First-principles data

We ran r2SCAN meta-GGA on Lu3Y2Pt2In (space group I-42m) and found that its total magnetic moment per atom is 0.07 μ_B/atom.
We ran r2SCAN meta-GGA on Ac$_{3}$Mg$_{2}$NbO$_{9}$ (space group No. 165) and found that its ΔE$_{f}$ is -3.40 eV per atom.
When Mg$_{3}$Ni$_{3}$Tb$_{2}$ (space group No. 65) is calculated with DFT (PBEsol), the ΔE$_{f}$ is -0.18 eV per atom.
We ran r2SCAN meta-GGA on HfRh$_{2}$Sn (space group No. 139) and found that its total magnetic moment per atom is 0.00 μ_B/atom.
When the Pd/Pt(111) surface strained by +2% at 50 °C is calculated with VASP (RPBE), the lowest exchange energy E$_{ex}$ with the second layer is -0.04 eV, the adsorption energy (ΔE$_{ads}$) for CO is -1.55 eV, the M-CO stretch of top-site CO is 450 1/cm and the wavenumber of the C–O stretching vibration of CO adsorbed atop is 2062 1/cm.
We ran r2SCAN+rVV10 with independent particles and HSE06's gap on Ga2SbP (space group I-42d) (gap: HSE06, wavelength: 589, thickness: 500) and found that its spread of the absorption onset energy E$_{onset}$ between polarisations is 0.10 eV, its abs. coeff. (589 nm) is 2.64 per μm, its maximum theoretical power conversion efficiency (PCE) of a solar absorber layer 500 nm thick is 22.6 % and its ion-clamped dielectric constant within the independent-particle approximation (IPA) is 11.29.
When S$_{2}$Sn (space group No. 194) is calculated with r2SCAN+rVV10, the ΔE$_{f}$ is -0.49 eV per atom. Experiment gives S2Sn (P-3m1) a formation enthalpy of -154 kJ/mol (298 K).
We ran DFT (PBE) on Hf$_{3}$Os (space group No. 221) and found that its volume per atom is 19.7 A^3/atom.
We ran r2SCAN+rVV10 on Heusler Ru$_{2}$SnTi and found that its ΔE$_{f}$ is -0.67 eV per atom.
When scheelite-type CaF$_{4}$Zn is calculated with r2SCAN meta-GGA, the total magnetic moment per atom is 0.00 μ_B/atom.
We ran r2SCAN meta-GGA on rutile-type O$_{2}$Rh and found that its calculated density is 7.18 g/cm³, its cohesive energy (E$_{coh}$) is 4.66 eV per atom and its N(E$_{F}$) is 0.44 per eV per atom. Experimentally, O2Rh (P42/mnm) has a density of 7.2 g/cm³.
We ran DFT (PBE) on the (111) surface of B2 ScRu (space group Pm-3m) and found that its WF is 3.84 eV.